First-principles data

gas-phase MoCl⁺ production via e⁻ + MoCl(NH₂) → MoCl⁺ + NH₂ + 2e⁻ by r2SCAN-D4//ωB97X-D3(BJ) (remark: not checked against measurements) => thermochemical threshold energy at 0 K 11.60 eV
cyclo[CCHCHCHCH] on Ru/Si-terminated RuSi(110) in the CsCl structure type by rev-vdW-DF2 => net Bader charge on the adsorbate -1.02 e, work function change on adsorption (one adsorbate per 0.97 nm²) -0.33 eV, highest harmonic wavenumber of the adsorbate 3126 cm-1
gas-phase reaction [ScBr3]2 → 2 ScBr3 by r2SCAN-D4//PBE0-D3(BJ) (remark: not checked against measurements) => dissociation enthalpy at 298 K 186.5 kJ/mol
layered hexagonal (held flat) AlN with Zn on 6.25% of the cation sites and compensating vacancies on 2.08% of the N sites, stress-free, one quasi-random Al45Zn3N47 cell by r2SCAN+rVV10 (remark: not checked against measurements) => energy relative to the wurtzite phase 186.6 meV per formula unit